formula & space group & case & method & remark & result & experiment \\
\hline
TaTe$_4$ & P4/mcc & - & PET-OMAD-S (machine-learned potential) & without LO-TO splitting & highest Γ-point phonon frequency 183 cm^-1 & - \\
GeSi$_5$ & Imm2 & -2.25% uniaxial strain along [010] & SOGGA11-X & - & theoretical electronic band gap 2.5 eV & - \\
WAs & P4/nmm & - & r2SCAN-L & - & D(E) averaged from about 0.2 eV below to about 0.2 eV above E$_F$ 0.501 states/eV per atom; avg. Fermi velocity v$_F$ 5.757 10⁵ m/s & - \\
Na$_2$CsBN$_2$ & I4/mmm & - & PBEsol+D3(BJ) & without LO-TO splitting & highest Γ-point phonon frequency 1672 cm^-1 & - \\
BaSrCu2As2 & P-3m1 & on the lattice of BaSrPt2As2 & DFT (PBEsol) & - & ρλ along the c-axis 181.4 10⁻¹⁶ Ω m² & - \\
Al$_2$Ni$_2$Co$_4$NbTi$_3$ & Cm & - & DFT (PBEsol) & - & atomic volume 13 Å³/atom & - \\
SnInSb & P6$_3$mc & +2.4% uniaxial strain along [0001], other dimensions held & mBEEF & - & D(E) averaged from about 0.2 eV below to about 0.2 eV above E$_F$ 0.417 states/eV per atom & - \\
AlMgCa & Imma & - & r2SCAN meta-GGA & - & E$_f$ -0.2 eV/atom & - \\
Al$_5$InAs$_3$Sb$_3$ & P3m1 & -1.5% biaxial strain in the (11-20) plane & DFT (PBEsol) & - & atomic volume 26 Å³/atom & - \\
Ga2S3 & Fddd & - & HSE06 hybrid DFT & - & theoretical electronic band gap 1.6 eV & Ga2S3 (Cc): band gap 3.2 eV \\
Ga$_2$In$_2$As$_3$Sb & P3m1 & at 0.5 GPa & DFT (PBEsol) & - & lowest zone-center optical phonon frequency (negative if imaginary) 26.69 cm^-1 & - \\
Y2PtAg & Amm2 & - & PET-OMat-S (machine-learned potential) & - & compression modulus 82 GPa & - \\